DFT (PBEsol) run on Ba2HfPbO6 (P4/mmm) finished: mass density = 8.428 g cm⁻³, nearest-neighbor distance averaged over all atoms = 2.255 Å, cell parameter a = 4.211 Å, c = 8.403 Å, Hf-site bond length averaged over the 4 nearest neighbours = 2.072 Å
PBE+D3(BJ) run on Ga3B3N5P (P3m1) finished: volume per atom = 9.7 Å^3/atom